r2SCAN meta-GGA gives tetragonal Mn2Sb in P4/nmm a N_3d(E_F) of Mn in states/(eV·Mn atom) of 0.58, a N_5s(E_F) of Sb in states/(eV·Sb atom) of 0.012 and a N_5p(E_F) of Sb in states/(eV·Sb atom) of 0.16. r2SCAN meta-GGA predicts that SrIrAlSi2 in I-4m2 has a N_4d(E_F) of Sr in states/(eV·Sr atom) of 0.31, a N_5d(E_F) of Ir in states/(eV·Ir atom) of 0.46, a N_3p(E_F) of Al in states/(eV·Al atom) of 0.082 and a N_3p(E_F) of Si in states/(eV·Si atom) of 0.20. r2SCAN+rVV10 predicts that La4RhPTe2 in P2/m has a N_5d(E_F) of La in states/(eV·La atom) of 1.18, a N_4f(E_F) of La in states/(eV·La atom) of 0.10, a N_4d(E_F) of Rh in states/(eV·Rh atom) of 0.34, a N_3p(E_F) of P in states/(eV·P atom) of 0.12, a N_5s(E_F) of Te in states/(eV·Te atom) of 0.009 and a N_5p(E_F) of Te in states/(eV·Te atom) of 0.073. r2SCAN meta-GGA gives Y2CoGe3 in Pmm2 a N_4d(E_F) of Y in states/(eV·Y atom) of 0.38, a N_3d(E_F) of Co in states/(eV·Co atom) of 0.61, a N_4s(E_F) of Ge in states/(eV·Ge atom) of 0.024 and a N_4p(E_F) of Ge in states/(eV·Ge atom) of 0.16.